{"compound": "Bi₂AuF₁₂", "space_group": "P1̄, No. 2", "method": "r2SCAN+rVV10", "distance to the next valence band of its spin [eV]": 0.44}
{"compound": "La₂Pd₃AgAs₄", "space_group": "P4̄m2, No. 115", "method": "r2SCAN", "absorption of a small sphere in water (400 to 700 nm) [μm²/μm³]": 16, "absorption of a small sphere in water (700 to 1350 nm) [μm²/μm³]": 8.3}